Within PBEsol on HSE06 geometries, F on N's site next to In on Ga's site in wurtzite GaN (P63mc) (charge +1, spin 1/2, about Cs symmetry, nucleus: Ga with 4 N at 1.93 to 1.95 Å, 3.26 Å from the atom with the most spin, mean of 2 alike) (remark: this charge is never the stable one; the sign means little, as η is near 1) is found to have a quadrupole coupling eQVzz/h of ⁶⁹Ga of 3.47 MHz.